First-principles data

MnPaTiO6 in C2/c, #15; r²SCAN+U; saturation magnetisation μ_0M_s 0.43 T
rutile VO2; r²SCAN+U; electron effective mass in the ab plane 1.0 m₀; electron effective mass along c 1.7 m₀
LaTaN3 in C2/m; r²SCAN; Ta NQCC (absolute value) 972 MHz; highest NQR transition frequency for Ta 206 MHz
CrNi6Ir in I4/mmm, #139; r²SCAN; reflectance (λ = 450 nm) 69 %; reflectance (λ = 550 nm) 67 %; reflectance (λ = 633 nm) 68 %; reflectance (λ = 650 nm) 69 %
TiCoRhGa in F-43m, #216; r²SCAN; maximum integrated spin magnetization within an atomic sphere 1.42 Bohr magnetons
Ca2MnRh4Sb3 in P-4m2, #115; r²SCAN; number of electrons in occupied 5p states per Sb atom 3.6; mean energy of the filled antimony 5p states measured from the Fermi level -3.93 eV
ZrCrAs in P-62m, #189; r²SCAN; saturation magnetisation μ_0M_s 0.58 T; spin polarization P at the Fermi energy 66 %
AgGaTeS in Cc; r²SCAN+rVV10; hole eff. mass (23° from bc-plane normal) 0.20 m₀; effective mass of holes in the b direction 0.79 m₀; hole effective mass at 23° from the c axis 1.1 m₀
Sc2GeS4 in Pnma, #62; r²SCAN; me* (DOS) 1.3 m₀; effective density of states in the conduction band at 300 K 3.9e+19 cm⁻³; energy offset of the second conduction band from the first 0.00 eV; mh 0.60 m₀; mdh* 0.64 m₀; NV (300 K) 1.3e+19 cm⁻³
Ca2PtGe in Amm2, #38; r²SCAN; unscreened Drude plasma energy 3.68 eV; minimum principal-axis bare plasma energy ħω_p,min 1.99 eV; energy of the lowest-lying plasmon 12.11 eV; solar absorptance αs (opaque) 54 %; visible light transmittance of a 10 nm film 40 %; width of the hyperbolic region 0.13 eV
Pa2O3Br4 in C2/m, #12; r²SCAN+rVV10; mean Pa Bader volume 17.2 Å^3; mean O Bader volume 14.6 Å^3; mean Br Bader volume 31.8 Å^3
ordered SnSe0.5S1.5 in Cm, #8; r²SCAN+rVV10; C11 33.5 GPa; C12 15.8 GPa; C13 28.3 GPa; C22 128 GPa; C23 30.1 GPa; C33 88.7 GPa